Simulation summary

| formula | symmetry | functional | remark | formation energy [eV per atom] |
|---|---|---|---|---|
| MnCo2Ni | P4/mmm | PET-OMat-S (machine-learned potential) | - | 0.01 |
| C3GeSi2 | No. 156 | LDA | doubtful: it includes the strain energy of another functional's geometry | 0.54 |
| Al5InP5Sb | No. 8 | AM05 | doubtful: it includes the strain energy of another functional's geometry | -0.37 |
| Rb2ZrClBr5 | I4mm | HSE06 | - | -1.89 |
| PdPtTi6 | No. 200 | OFR2 | - | -0.50 |
| Co2MnPt | No. 47 | PBEsol | - | 0.00 |
| TiZrSnSe6 | P312 | TM | doubtful: it includes the strain energy of another functional's geometry | -0.94 |
| AlHgScSe2Te2 | No. 5 | HSE06 | - | -0.85 |
| InNi3Sc4 | No. 166 | r²SCAN | - | -0.45 |
| Pd3PtTe6 | No. 160 | HSE06 | doubtful: it includes the strain energy of another functional's geometry | -0.42 |
| Ca4NiAu3 | Pmm2 | r²SCAN | doubtful: it includes the strain energy of another functional's geometry | -0.64 |
| As3HfSc2 | No. 139 | PBEsol | - | -1.30 |
| Al3As4In3P2 | No. 156 | PBEsol | - | -0.31 |
| Hf4V5 | No. 139 | PET-OMat-S (machine-learned potential) | - | 0.15 |
| V3Cr5 | P4/mmm | RPA@r²SCAN | - | -0.07 |
| S2SeTeZr2 | No. 8 | r²SCAN+rVV10 | - | -1.58 |
| Sc4Ir3RhPt4Zn4 | P-43m | MACE-MPA-0 (machine-learned potential) | - | -0.80 |
| Al2NbTa2W3 | No. 6 | optPBE-vdW | - | -0.11 |
| Hf2N7Ti3V2 | No. 160 | r²SCAN | - | -1.67 |
| C4CoN4Se4Zn | No. 82 | MACE-MPA-0 (machine-learned potential) | - | 0.18 |
| Br2CsIPb | No. 36 | PBEsol | - | -1.34 |
| Sr6SnO8 | Fm-3m | TPSS | - | -2.63 |
| BeCd2MgTe4 | No. 156 | r²SCAN | - | -0.59 |
| AgCuSe2 | No. 14 | LAK | doubtful: it includes the strain energy of another functional's geometry | -0.11 |
| CSiSnV | No. 25 | LDA | doubtful: it includes the strain energy of another functional's geometry | 0.90 |
| GeSiO4 | Pmmm | MACE-MPA-0+D3(BJ) (machine-learned potential) | - | -2.36 |
| C6H10Cl4N4Sn | No. 2 | LDA | doubtful: it includes the strain energy of another functional's geometry | -0.38 |
| ZnScAlTe4 | I-4 | AM05 | doubtful: it includes the strain energy of another functional's geometry | -0.52 |
| AuGaNiSc | No. 186 | HSE06 | doubtful: it includes the strain energy of another functional's geometry | -0.67 |
| BiSc4Se3 | No. 47 | optB88-vdW | doubtful: it includes the strain energy of another functional's geometry | -1.45 |
| Pt3Te2 | R32 | mBEEF | - | -0.40 |
| Fe2NiPd | No. 129 | GAM | doubtful: it includes the strain energy of another functional's geometry | 0.00 |